Computed values

Li3Sb (trilithium antimonide) (Pm-3n, No. 223) was studied in PBEsol on HSE06 bands + spin-orbit coupling, where its electron mobility at 300 K (mean over directions) equals 227.9 cm²/(V s) and its hole mobility at 300 K (mean over directions) equals 227.2 cm²/(V s).

Within PBEsol on HSE06 bands + spin-orbit coupling, chalcopyrite zinc silicon nitride (at 2.5 GPa) is found to have an electron mobility at 300 K (mean over directions) of 409.6 cm²/(V s), an electron mobility at 300 K (in the basal plane) of 459.7 cm²/(V s), an electron mobility at 300 K (along c) of 309.4 cm²/(V s), a hole mobility at 300 K (mean over directions) of 47.02 cm²/(V s), a hole mobility at 300 K (in the basal plane) of 48.21 cm²/(V s) and a hole mobility at 300 K (along c) of 44.65 cm²/(V s).

Cd3SSe2 (P3m1, No. 156) was studied in PBEsol on HSE06 bands + spin-orbit coupling, where its electron mobility at 300 K (mean over directions) equals 628.1 cm²/(V s), its electron mobility at 300 K (in the basal plane) equals 631.7 cm²/(V s), its electron mobility at 300 K (along c) equals 620.8 cm²/(V s), its hole mobility at 300 K (mean over directions) equals 48.75 cm²/(V s), its hole mobility at 300 K (in the basal plane) equals 66.10 cm²/(V s) and its hole mobility at 300 K (along c) equals 14.04 cm²/(V s).

Within PBEsol on HSE06 bands + spin-orbit coupling, YRhTe (F-43m) (-0.8% biaxial strain in the (111) plane) is found to have an electron mobility at 300 K (mean over directions) of 542.1 cm²/(V s), an electron mobility at 300 K (in the strained plane, on average) of 447.1 cm²/(V s), an electron mobility at 300 K (normal to the strained plane) of 732.1 cm²/(V s), a hole mobility at 300 K (mean over directions) of 913.4 cm²/(V s), a hole mobility at 300 K (in the strained plane, on average) of 1055 cm²/(V s) and a hole mobility at 300 K (normal to the strained plane) of 631.1 cm²/(V s).